Calculated properties

crystal & case & theory & remark & lower limit of the ALD temperature window (scanned from 50 to 400 °C) [°C] \\
\hline
thermal rhodium ALD on Rh(111) with CpRh(ethylene)2 pulsed first and O$_{3}$ second & doses: 10 Pa for 2 s then 100 Pa for 10 s, with 5 s purges & a mean-field microkinetic model on rev-vdW-DF2 (worse than guessing on published processes) & this model missed its lab check; depends on steps whose barriers are unknown; the model has no sink for the precursor's carbon, so any that stays limits growth; rests on which adsorbates are assumed to crowd each other; the precursor may go on decomposing, so the real window may end far lower; the film may be impure & 150 \\
Ru growth on Ru(10$\bar{1}$5) by thermal ALD, half-cycle A: Ru(Me-amd)2(CO)$_{2}$, half-cycle B: N$_{2}$H$_{4}$ & doses: 10 Pa for 2 s then 100 Pa for 10 s, with 5 s purges, Me-amd: N,N'-dimethylacetamidinate & a mean-field microkinetic model on RPBE//rev-vdW-DF2 (worse than guessing on published processes) & this model missed its lab check; every site acts as a step edge in the model; the precursor already loosens a ligand as it lands; the model has no sink for the precursor's carbon, so any that stays limits growth; near this end, growth that counts as self-limited may still rise with the dose & 225 \\
Ir(acac)(CO)$_{2}$/purge/O$_{2}$/purge/H$_{2}$/purge sequence for thermal ALD of Ir on Ir(211) & doses: 10 Pa for 2 s then 100 Pa for 10 s then 100 Pa for 10 s, with 5 s purges, acac: acetylacetonate & a mean-field microkinetic model on rev-vdW-DF2 (worse than guessing on published processes) & this model missed its lab check; every site acts as a step edge in the model; the precursor already loosens a ligand as it lands; the model has no sink for the precursor's carbon, so any that stays limits growth; the precursor may go on decomposing, so the real window may end far lower; the film may be impure & 150 \\